Computed values

Formula & Space group & System & Functional & Remark & Result \\
\hline
Te(0001) surface & P3$_1$21 & t$_{film}$ = 4.0 Å & r2SCAN & - & mean distance to the nearest neighbour 2.595 Å; distance between the film's outermost nuclei 1.284 Å; shortest distance between two atoms 2.595 Å \\
ordered Sn$_{0.375}$Ge$_{0.25}$Si$_{0.375}$ & P3m1 & neutral Si-on-Ge antisite defect (next to 4 Si), 32-atom host supercell & HSE06 & - & calculated gap between filled and empty levels 0.174 eV \\
Sn$_2$Ge$_2$SeTe$_3$ & R3m & neutral Se vacancy defect, 32 atoms per supercell, pure elements as reference & mBEEF & doubtful: it includes the strain energy of another functional's geometry & formation energy 2.51 eV \\
palladium indium germanide (Pd$_5$In$_2$Ge) & Pbam & (100) face, t$_{film}$ = 5.6 Å & v2-sregTM & - & density of states within about 0.2 eV of the Fermi level 0.433 states/eV per atom \\
monoclinic Rb$_2$KYF$_6$ & - & - & HISS & - & calculated widest gap near the Fermi level 9.609 eV; calculated gap between filled and empty levels 9.609 eV \\
breyite (CaSiO3) & P-1 & Hf substituting for Ca (site 2 of 3), 1 in 6 & SCAN0 & - & calculated widest gap near the Fermi level 4.793 eV; calculated gap between filled and empty levels 1.836 eV; net spin moment of the cell 2 μB; largest spin moment on one atom 0.820 μB \\
PtV2Se6 & C2/m & sheet, 2 layers & HISS & - & largest spin moment on one atom 1.718 μB \\
A15 V$_3$Sn & Pm-3n & - & AM05 & - & density of states within about 0.4 eV of the Fermi level 1.385 states/eV per atom \\
Ta$_3$W$_3$SiGe$_2$ & P-6 & - & PBEsol & - & calculated band gap 0.00 eV \\
MgAgAs-type ErNiSb(110) surface & - & t$_{film}$ = 4.4 Å & PBEsol & - & work function 3.15 eV \\
TiSiO$_4$ & P6$_3$mc & - & MACE-MPA-0 (machine-learned potential) & - & formation energy -3.04 eV/atom \\
Sc$_8$As$_3$Se$_4$ & C2/m & - & r2SCAN & - & density of states within about 0.4 eV of the Fermi level 0.468 states/eV per atom \\
zirconium niobium copper silicide (ZrNbCu$_2$Si$_4$) & P4mm & - & PBEsol & - & density of states within about 0.4 eV of the Fermi level 0.220 states/eV per atom \\
indium gallium selenide (InGaSe$_3$) & C2/m & 2D form, 2-layer slab & HSE06+D3(BJ) & - & electron affinity 4.90 eV \\
indium aluminum phosphide (In$_4$Al$_3$P$_7$) & R3m & neutral O in an interstitial position, 42 atoms per supercell, pure elements as reference & r2SCAN & - & formation energy -2.39 eV \\
barium copper sulfide (BaCu$_3$S$_3$) & Pm-3n & - & r2SCAN & - & lattice constant a 6.467 Å \\